r2SCAN predicts that gold impurity atoms dissolved in scandium trialuminide (Al3Sc) (#221) (rich limits from the elemental reference phases or the onset of spontaneous vacancy formation, neglecting secondary compound phases) (remark: this method missed its lab check) has an equilibrium activation energy of diffusion by Al vacancies, from its most stable site (Al-rich) of 2.68 eV and an equilibrium activation energy of diffusion by Al vacancies, from its most stable site (Sc-rich) of 2.03 eV.

optB86b-vdW on r²SCAN geometries predicts that palladium impurity atoms dissolved in titanium trialuminide (TiAl3) (#139) (rich limits from the elemental reference phases or the onset of spontaneous vacancy formation, neglecting secondary compound phases) (remark: the same calculation in r2SCAN missed its lab check; this route is in doubt) has an equilibrium activation energy of diffusion by Al vacancies, from its most stable site (Ti-rich) of 2.82 eV and an equilibrium activation energy of diffusion by Al vacancies, from its most stable site (Al-rich) of 4.44 eV.

r2SCAN predicts that platinum impurity atoms dissolved in copper dialuminide (CuAl2) (#140) (rich limits from the elemental reference phases or the onset of spontaneous vacancy formation, neglecting secondary compound phases) (remark: this method missed its lab check; this route is in doubt) has an equilibrium activation energy of diffusion by Al vacancies, from its most stable site (Cu-rich) of 2.42 eV and an equilibrium activation energy of diffusion by Al vacancies, from its most stable site (Al-rich) of 3.38 eV.

RPBE on r²SCAN geometries gives dissolved W in NiAl (Pm-3m) (rich limits set by the pure elements or spontaneous vacancies, ignoring other compounds) (remark: the same calculation in r2SCAN missed its lab check) an equilibrium activation energy of diffusion by Al vacancies, from its most stable site (Ni-rich) of 2.94 eV and an equilibrium activation energy of diffusion by Al vacancies, from its most stable site (Al-rich) of 4.56 eV.